compound & space group & case & functional & cleaving energy [J/m²] \\
\hline
NaCN4H3O & Pmma, No. 51 & two-dimensional (2D) nanosheet, 2-layer slab & rev-vdW-DF2 & 0.90 \\